When cubic Cu2Pt in No. 225 (using the PtAl2 cell parameters) is calculated with DFT-PBEsol, the lowest optical phonon at the zone centre (negative if imaginary) is 138.2 cm⁻¹.